Task: estimate the HSE06+BSE result for Ge<sub>3</sub>CO<sub>8</sub> (C2, monoclinic).
Answer: E<sub>b</sub>^exc of the direct-exciton ground state 1.467 eV, E<sub>opt</sub> (first bright exciton) 4.549 eV and refractive index at 589 nm including excitonic effects 1.722

Q: What does r2SCAN give for FeRuSrGe2 (F222)?
A: The lattice constant a is 5.747 Å, the unit-cell parameter b is 5.751 Å, the c-axis lattice parameter is 11.34 Å, the ρ is 6.909 g/cm³, the average distance from each atom to its closest neighbor is 2.608 Å and the avg. distance from Ru to its 4 NNs is 2.454 Å.

Q: What does HISS give for In7PAs6 (R3m) (+1% uniaxial strain along [11-20])?
A: The calculated minimum direct energy gap is 0.862 eV, the strain-induced change in total energy is 0.795 meV per atom and the applied uniaxial stress (σ > 0 for tension) is 0.922 GPa.

Task: estimate the r2SCAN result for CaLa2InS (P4/mmm) (remark: without LO-TO splitting).
Answer: highest optical phonon frequency at Γ 396 cm^-1

Q: What does SCAN0 give for Zr<sub>2</sub>Pt<sub>2</sub>GaSb (I-42d, tetragonal) (at a pressure of 4 GPa)?
A: The calculated band gap is 2.31 eV.

Q: What does HSE06 give for CaTl<sub>2</sub>Te<sub>4</sub> (Cccm, orthorhombic) (with the lattice vectors of CaIn<sub>2</sub>Te<sub>4</sub>)?
A: The calculated band gap is 0.27 eV.

Q: What does r2SCAN+SOC give for Sc<sub>2</sub>ZrZnCu<sub>2</sub>Al<sub>3</sub> (Amm2, orthorhombic)?
A: The enthalpy of formation is -0.45 eV atom⁻¹.

Task: estimate the PBEsol result for MgYScCo<sub>2</sub> (I-4m2, tetragonal).
Answer: elastic tensor component C<sub>33</sub> 165.2 GPa, elastic tensor component C<sub>44</sub> 27.56 GPa, ν (Hill average) 0.336, longitudinal sound velocity v<sub>l</sub> (polycrystalline) 5.123 km s⁻¹, aggregate shear-wave velocity V<sub>S</sub> 2.548 km s⁻¹ and Debye temperature Θ<sub>D</sub> from the average sound velocity 325.3 K